DFT results

YTi0.25Mn0.75O3 (Pnma), random alloy; r2SCAN+U; mean sizes of spin moments in atomic spheres (Mn) 3.64 μB; mean sizes of spin moments in atomic spheres (Ti) 0.06 μB
Mg3BN3 (P4/mmm), Mg vacancy, site 2h at 0.5 0.5 0.26; r2SCAN with HSE06 band edges (remark: further charges may be stable); transition level above valence band (-1/-2) 0.96 eV; transition level below conduction band (-1/-2) 0.30 eV
GaLu$_{5}$S$_{9}$ (#2), point defect S$_\text{i}$; r2SCAN with HSE06 band edges (remark: further charges may be stable); zero phonon line (hole capture at charge -2) 2.10 eV; relaxation energy (hole capture at charge -2) 0.81 eV; mean phonon energy (hole capture at charge -2) 31 meV; lower bound on the Huang Rhys factor (hole capture at charge -2) 26.4; classical barrier to nonradiative capture (hole capture at charge -2) 0.51 eV; emission peak if radiative (hole capture at charge -2) 1.29 eV
alpha-quartz silica (#154), Mg$_\text{Si}$–F$_\text{i}$; HSE06 hybrid DFT (remark: Mg_Si–F_i(-3) may not be converged; Mg_Si–F_i can rearrange into a lower defect; F_i can rearrange into a lower defect); binding energy (positive if they attract) (Mg_Si(-2) + F_i(-1) → Mg_Si–F_i(-3)) -1.21 eV
Bi$_{3}$TeO$_{9}$B (#173), point defect Sn$_\text{Bi}$; HSE06 hybrid DFT; transition level above valence band (+1/-1) 2.39 eV; transition level below conduction band (+1/-1) 1.64 eV
(211)-oriented InKTe$_{2}$ surface (#140), outermost layer KIn, subsurface Te; r2SCAN+rVV10; surface energy 0.37 J/m2
dysprosium iodate (#14), point defect S$_\text{O}$, position 4e, fractional coordinates 0.37, 0.66, 0.05, with the crystal's decomposition phases as atomic reservoirs; r2SCAN with HSE06 band edges (remark: further charges may be stable); formation energy with Fermi level at valence band top (charge +4) 2.43 eV; formation energy with Fermi level at valence band top (charge +3) 3.95 eV; formation energy with Fermi level at valence band top (charge +2) 5.15 eV; formation energy with Fermi level at valence band top (charge 0) 8.30 eV
ZnCd$_{3}$O$_{4}$ (#31), point defect Li$_\text{Cd}$, 4b lattice site, (x, y, z) = (0.25, 0.33, 0.5), growth limit where this defect forms most easily; r2SCAN with HSE06 band edges; formation energy with Fermi level at valence band top (charge +1) 1.73 eV; formation energy with Fermi level at valence band top (charge 0) 1.80 eV; formation energy with Fermi level at valence band top (charge -1) 1.98 eV
(001)-oriented PtCo$_{2}$ surface (#12), outermost layer Co, subsurface Pt and, on the other side, outermost layer Pt, subsurface Co; r2SCAN meta-GGA; mean surface energy 2.16 J/m²; mean tensile surface stress averaged over directions 2.0 N/m
δ-uranium trioxide, point defect Li$_\text{i}$, reservoirs: phases into which the host would decompose; r2SCAN with HSE06 band edges (remark: The perfect crystal gains by a distortion that a defect or a carrier set off in another calculation, so it is probably unstable at 0 K, and these numbers are for the undistorted form); formation energy with Fermi level at valence band top (charge +1) -1.95 eV; formation energy with Fermi level at valence band top (charge 0) 0.51 eV
(11$\bar{1}$)-oriented FeCuAg$_{2}$F$_{7}$ surface (#15), outermost layer Ag (out of Ag$_{3}$Fe), subsurface F and F, from the bulk band edges; r2SCAN+U; electron affinity 5.23 eV
(010)-oriented K$_{2}$FeSO$_{4}$F$_{3}$ surface (#60), outermost layer 2 O, subsurface S, 2 O, 2 K, F and 2 F, from the bulk band edges; r2SCAN+U; ionization energy 7.93 eV